DFT results

tantalum (Ta), (111)-oriented slab, ca. 10 Å thick, outermost tantalum exchanged for tungsten | PBE | mean distance to the nearest neighbour: 2.684 Å | height between the outermost atoms: 7.796 Å | distance from a replaced site to the nearest atom of the rest of the film: 2.500 Å
ZrV2CN2 (space group P3m1), (11-20) surface, 6.1 Å film | PBEsol | mean distance to the nearest neighbour: 1.948 Å | distance between the film's outermost nuclei: 4.696 Å | shortest distance between two atoms: 1.881 Å